Simulation summary

r2SCAN meta-GGA run on ordered Ge0.5Si0.5C [P-4m2] finished: magnetic moment per atom = 0.00 μB per atom
r2SCAN meta-GGA run on (11-20) CoPaGe surface [P6_3mc], ISPIN = 1 finished: surface energy γ = 1.73 J m-2
Boltzmann equation in r²SCAN run on ScY3O6 [Ia-3] finished: relative coherence contribution to the lattice thermal conductivity at 300 K (BTE, r2SCAN) = 8.40 %, ratio of maximum to minimum directional lattice thermal conductivity at 300 K from the Boltzmann transport equation with the r2SCAN functional = 1.00, r2SCAN BTE phonon thermal conductivity κph in the direction of poorest heat conduction at 300 K = 8.88 W/mK, r2SCAN Boltzmann-equation mean phonon linewidth relative to frequency at 300 K = 1.71 %, lattice thermal conductivity (κxx + κyy + κzz)/3 at 300 K (r2SCAN, BTE) = 8.88 W/mK, average lattice thermal conductivity at 300 K for a grain size of 20 nm (r2SCAN) = 3.1 W/mK
QSGW run on TiO2 [Fd-3m] finished: calculated band-gap energy = 7.25 eV; vs experiment: TiO2 (TiO2(B)): band gap = 3.0 eV (n-type)
G0W0 from r²SCAN run on ScSbTe3 [R3m], start: r²SCAN, carriers: holes finished: G0W0 hole effective mass along the lightest direction = 0.26 m₀, G0W0 hole effective mass along the heaviest direction = 0.29 m₀, assured m*_DOS,h (G₀W₀) = 0.38 m₀, p-type Fermi surface complexity factor Nv*K* from G0W0 = 1.7, assured Fermi surface complexity factor for holes from G0W0 = 1.7
r2SCAN meta-GGA run on Zr6AlN8 [Fm-3m] finished: variation of reflectance R with polarisation at 555 nm = 0 points
r²SCAN with the coupling to phonons run on Zr2Sc [P6/mmm], spin-orbit: if heavy finished: γ (r2SCAN, with SOC correction if any) = 15.02 mJ/(mol K²)
r²SCAN+rVV10 run on (201) InBiTe surface [Pnma] (remark: may be polar) finished: surface energy γ = 0.50 J m-2
r²SCAN+rVV10 run on InS [Cmce] finished: formation enthalpy = -0.70 eV per atom; vs experiment: InS (Pnnm): formation enthalpy = -138.1 kJ/mol (298.15 K)
r2SCAN meta-GGA run on (001) Nb6Si5 surface [Ibam] finished: work function Φ = 3.56 eV
r2SCAN meta-GGA run on Sr3Ca2LuAlSn5O18 [P21/m], (011) surface finished: surface energy γ = 0.97 J m-2
G0W0 from r²SCAN (with r²SCAN's spin-orbit coupling added) run on ZnGa2GeN4 [I-42m] finished: calculated spin-orbit-corrected G0W0 minimum direct gap = 3.19 eV, calculated difference between the direct and fundamental band gaps (G0W0+SOC) = 0.00 eV
r2SCAN meta-GGA run on cubic Laves phase YCo2 [Fd-3m], (311) surface finished: work function Φ = 3.32 eV
r2SCAN meta-GGA run on Y3Se2S [Immm] finished: density ρ = 5.50 g/cm³, ΔE vs. competing phases = 14 meV/atom, atomization energy per atom = 5.49 eV per atom, total DOS at the Fermi energy = 0.45 per eV per atom
r2SCAN meta-GGA run on Mo2U2C3 [C2/m] finished: atomic volume = 14.4 Å³ per atom
r2SCAN meta-GGA run on (010) BeLi2F4 surface [Cmcm] finished: E_vac − E_VBM = 9.84 eV
r2SCAN meta-GGA run on InAgSr2AsPH2 [Pmna] finished: density ρ = 5.22 g/cm³, ΔE vs. competing phases = 37 meV/atom
r²SCAN+rVV10 run on Sc3In3Te4I4 [R3m], (0001) surface (remark: may be polar) finished: surface energy γ = 0.25 J m-2
perturbation theory (r²SCAN) run on In3AsSe3 [Cm] finished: high-frequency dielectric constant used as input to AMSET = 8.0
Boltzmann equation in PET-OMat, on a structure that the potential relaxed and DFT didn't run on LuCeO2S [P3m1], temperature: 300 finished: MLIP-BTE fraction of phonon thermal conductivity arising from intermode tunneling at 300 K = 1.13 %, proportion of heat-carrying phonon scattering due to 4-phonon interactions at 300 K (Peierls-Boltzmann equation, machine-learning force field) = 5.8 %, phonon mean-free-path at a normalised accumulated thermal conductivity of 0.5 at 300 K (Peierls–Boltzmann equation, ML interatomic potential) = 48.2 nm, lattice thermal conductivity κa at 300 K (Boltzmann transport, ML potential) = 6.89 W/mK, lattice thermal conductivity along the b axis at 300 K from the Boltzmann transport equation with a machine-learning potential = 6.89 W/mK, κL along c at 300 K (MLIP-BTE) = 5.51 W/mK
isotropic Eliashberg theory in r²SCAN run on Sc4O5 [I4/m], spin-orbit: if heavy finished: Tc (isotropic Migdal–Eliashberg) = 2.2 K
r2SCAN meta-GGA run on Be4Ba3Si4B4O21 [Pmn2_1] finished: ion-clamped dielectric constant = 3.00, minimum optical phonon frequency at q = 0 = 72 cm^-1, ω_max(Γ) with LO–TO splitting = 1226 cm^-1, average frequency ω_avg of the polar lattice vibrations = 151 cm^-1
r2SCAN meta-GGA run on Pt2MgBaO6 [Pnma] finished: magnetic moment per atom = 0.00 μB per atom
r²SCAN+rVV10 run on Al3TlAs4 [Pmn2_1] finished: bulk modulus B0 = 70 GPa
r2SCAN meta-GGA run on TlAuS [Pmma] finished: formation enthalpy = -0.33 eV per atom
r2SCAN meta-GGA run on Ta2HfN2 [P6_3/mmc] finished: magnetic moment per atom = 0.00 μB per atom
HSE06 hybrid DFT run on ordered Hg0.5Cd0.25Zn0.25S [P-42m] finished: calculated band-gap energy = 1.42 eV
r²SCAN+D4 run on GaSiAsSe [P-6m2], temperature: 300 finished: c-axis lattice thermal conductivity at 300 K from the Boltzmann transport equation with r2SCAN = 1.17 W/mK
r2SCAN meta-GGA run on TiHf2O6 [Pbcn] finished: ε_elec from r2SCAN = 5.04
Boltzmann equation in r²SCAN, with Zn's mass set to 28.1 run on orthorhombic ZnSiN2, temperature: 300, grain: 20, mass of: Zn, mass: 28.1 finished: κl,avg (300 K, BTE, r2SCAN, mass of one element modified) = 73.34 W/mK, largest eigenvalue of κ_lat (r2SCAN, phonon BTE, T = 300 K, one element's mass altered) = 79.38 W/mK, κ_lat along the lowest-conductivity axis (T = 300 K, BTE, r²SCAN, mass of one atomic species changed) = 68.17 W/mK, κL,max/κL,min at 300 K (r²SCAN, BTE, mass of one element modified) = 1.16, mean phonon thermal conductivity of the isotopically pure crystal at 300 K from the Boltzmann transport equation in r2SCAN, with the mass of one element altered = 75.23 W/mK, average frequency-normalised phonon broadening at 300 K from Boltzmann transport in r2SCAN with a modified mass for one element = 0.59 %
r²SCAN+U run on InCrB2O6 [R-3] (remark: without scattering by spins) finished: BTE-calculated LTC along the a axis at 300 K using r2SCAN+U = 22.36 W/mK, lattice thermal conductivity along the b axis at 300 K (BTE, r2SCAN+U) = 22.36 W/mK, r²SCAN+U Boltzmann transport lattice thermal conductivity κ_lat along [001] at 300 K = 18.71 W/mK, lattice thermal conductivity along the most conductive direction at 300 K (BTE, r2SCAN+U) = 22.36 W/mK, average lattice thermal conductivity of the isotopically pure crystal at 300 K (BTE, r2SCAN+U) = 21.34 W/mK
r2SCAN meta-GGA run on CuGaSi2As4 [I-4], (100) surface finished: surface energy γ = 0.88 J m-2